Calculated properties

Q: What does r2SCAN give for Be on the B site paired with a N antisite on the B site in hexagonal boron nitride (using measured cell parameters, net charge +1)?
A: The Q_N (Bader, single atom at r = 0.7 Å from the defect centre) is -0.97 e, the Q_N (Bader, single atom at r = 1.3 Å from the defect centre) is 0.07 e, the Q_N (Bader, single atom at r = 1.8 Å from the defect centre) is -1.14 e, the Q_N (Bader, single atom at r = 2.0 Å from the defect centre) is -2.22 e, the average Bader charge of 2 B atoms 2.2 Å from the defect center is 2.21 e and the Q_N (Bader, single atom at r = 2.6 Å from the defect centre) is -1.19 e.

Task: estimate the r2SCAN on r2SCAN+rVV10 geometries result for an N atom (in FN; bonded to F, and to Si and Ge of the surface) of reacted NF3 (split into FN (on Ge and Si), F (on Si) and F (on Ge)) on adsorbate-free (100) surface of Si0.5Ge0.5 with p(2×2)-ordered tilted dimers (areal coverage of 0.82 per square nanometer) (remark: one random arrangement of the alloy; other products may be lower; less sure, as electrons probably drifted into a level that the hole pulls down).
Answer: q_Bader(N) with the core hole (hole charge included) -0.83 e and increase in the adsorbate's Bader electron population with the core hole (an overestimate of the charge transfer) 0.62